r²SCAN on HSE06 geometries gives Si on As's site next to a vacancy of As in zinc-blende GaAs in F-43m (charge -1, spin 1/2, about C1 symmetry, nucleus: Si with 4 Ga at 2.35 to 2.41 Å, part of the defect, 4.6 Å from the atom with the most spin) (remark: this charge is never the stable one) an atomic spin population (Voronoi partitioning) of 0.002 electrons.